Simulation summary

- double perovskite TaNdSr2O6, lithium atom occupying a strontium lattice site: r2SCAN with HSE06 band edges emission linewidth at 300 K for electron capture by the 0 charge state 0.70 eV
- tetragonal SnCdAg2S4 (I-42m), vanadium atom occupying a tin lattice site: r2SCAN+rVV10 with HSE06 band edges emission linewidth at 300 K for electron capture by the +1 charge state 0.27 eV
- geikielite (MgTiO3) (R-3), interstitial Mg: r2SCAN with HSE06 band edges (remark: further charges may be stable) photoluminescence linewidth at 300 K for recombination of a valence-band hole with the defect in charge state 0 0.48 eV
- monoclinic TiBa2OF6 (Cc), barium vacancy, Wyckoff site 4a, x = 0, y = 0.12, z = 0: r2SCAN with HSE06 band edges (remark: further charges may be stable) emission linewidth at 300 K for electron capture by the -1 charge state 0.93 eV
- Ba2SrTeO6 (R-3), Sb on Te's site: r2SCAN with HSE06 band edges emission linewidth at 300 K for electron capture by the 0 charge state 0.72 eV
- CdBeS2 (I-42d), F on S's site: r2SCAN with HSE06 band edges (remark: further charges may be stable) photoluminescence linewidth at 300 K for recombination of a valence-band hole with the defect in charge state -1 0.42 eV
- tetragonal BeCN2 (I-42d), interstitial beryllium: r2SCAN with HSE06 band edges photoluminescence linewidth at 300 K for recombination of a valence-band hole with the defect in charge state +1 1.12 eV
- cubic TaAg3S4 (P-43m), nickel atom occupying a tantalum lattice site: r2SCAN+rVV10 with HSE06 band edges (remark: further charges may be stable) emission linewidth at 300 K for electron capture by the 0 charge state 0.21 eV
- orthorhombic Bi2Se3 (Pnma), bismuth-on-selenium antisite, Wyckoff position 4c at (0.22, 0.25, 0.3): r2SCAN+rVV10 with HSE06 band edges (remark: further charges may be stable) photoluminescence linewidth at 300 K for recombination of a valence-band hole with the defect in charge state -1 0.27 eV
- cubic TiSrO3, nitrogen atom occupying an oxygen lattice site: r2SCAN with HSE06 band edges (remark: The perfect crystal gains by a distortion that a defect or a carrier set off in another calculation, so it is probably unstable at 0 K, and these numbers are for the undistorted form) emission linewidth at 300 K for electron capture by the 0 charge state 0.66 eV
- CuSbS3 (R-3), S vacancy: r2SCAN+rVV10 with HSE06 band edges photoluminescence linewidth at 300 K for recombination of a valence-band hole with the defect in charge state +1 0.22 eV
- Li3Zn2SbO6 (C2/m), Si on Sb's site: r2SCAN with HSE06 band edges (remark: further charges may be stable) emission linewidth at 300 K for electron capture by the 0 charge state 0.71 eV
- orthorhombic TaZn2N3 (Cmc21), iron atom occupying a zinc lattice site: r2SCAN with HSE06 band edges photoluminescence linewidth at 300 K for recombination of a valence-band hole with the defect in charge state 0 0.43 eV
- Pb2NbO2(SeO3)2Cl (P21), Pb on Nb's site: r2SCAN with HSE06 band edges (remark: further charges may be stable) emission linewidth at 300 K for electron capture by the 0 charge state 0.61 eV
- anorpiment (As2S3) (P-1), hydrogen interstitial: r2SCAN+rVV10 with HSE06 band edges photoluminescence linewidth at 300 K for recombination of a valence-band hole with the defect in charge state 0 0.41 eV
- coesite (SiO2), aluminum atom occupying a silicon lattice site, frac. coords [0.22, 0.41, 0.46], Wyckoff symbol 8f: r2SCAN with HSE06 band edges (remark: further charges may be stable) emission linewidth at 300 K for electron capture by the 0 charge state 0.88 eV